compound & system & theory & remark & +1/0 CTL with respect to the VBM of Ge [eV] & 0/-1 CTL with respect to the VBM of Ge [eV] & 0/-2 CTL with respect to the VBM of Ge [eV] & -1/-2 CTL with respect to the VBM of Ge [eV] \\
\hline
an O vacancy near the interface of GeO2 on Ge(001) & 0.4 Å into the amorphous GeO2 from interface 1, at a site bonded to 2 Ge & DFT-r2SCAN & one site in one model; one charge is only metastable; the same calculation in HSE06 missed its lab check & -0.63 & 0.64 & 0.50 & 0.36 \\